Calculated properties

Compound & Case & Functional & Remark & lg(k/s⁻¹) at 400 °C & lg(k/s⁻¹) at 600 °C & lg(k/s⁻¹) at 800 °C & lg(k/s⁻¹) at 1000 °C \\
\hline
H-covered Si(001)-2×1 & reaction H* + H* → H2(g) (recombinative desorption; both atoms leave one Ge atom) with both atoms from the first of two neighbouring top atoms that aren't dimerised (GeH-H and GeH-H), 2.36 nm² cell & transition-state theory on rev-vdW-DF2//r2SCAN+rVV10 & r2SCAN+rVV10 missed its lab check on barriers & 2.7 & 5.2 & 6.8 & 7.9 \\